Simulation summary

* O vacancy near the SiO2/Si(001) interface (model 2), 1.4 Å into the Si from interface 1, total charge 0, reaction: Si-Si + H2S → Si-SH + H-Si: HISS (remark: one path at one site in one model; may include a change elsewhere in the stack; not checked against measurements) initial-state energy, E_IS, with the lone neutral site and H2S in the gas phase as the energy zero 1.11 eV, saddle-point energy relative to the neutral site and H2S at infinite separation 2.46 eV, energy of the reaction-path end point relative to the neutral site and H2S at infinite separation 0.5 eV